First-principles data

compound; space group; functional; result
orthorhombic Sc4GaGeN; Cmcm; r2SCAN; "Ge NQCC (absolute value) 20.4 MHz; highest pure quadrupole resonance frequency of germanium 3.40 MHz; principal EFG component V_zz at the N site 3.01 ×10²¹ V/m²; asymmetry parameter of the electric field gradient at N 0.00; N NQCC (absolute value) 1.49 MHz; highest pure quadrupole resonance frequency of nitrogen 1.12 MHz"
LaMgSiH; P4/nmm; r2SCAN; "Mg NQCC (absolute value) 1.70 MHz; highest pure quadrupole resonance frequency of magnesium 0.511 MHz; principal EFG component V_zz at the Si site 1.76 ×10²¹ V/m²; asymmetry parameter of the electric field gradient at Si 0.00; principal EFG component V_zz at the H site -0.16 ×10²¹ V/m²; asymmetry parameter of the electric field gradient at H 0.00"